| formula | symmetry | method | result |
|---|---|---|---|
| ordered CdSe0.5S0.5 | P3m1 | a fit to the RPA's screening (on r2SCAN's bands) | screening parameter μ 1.20 Å⁻¹ |
| DyAg7Al5 | Imm2 | r²SCAN | E_form -0.21 eV atom⁻¹ |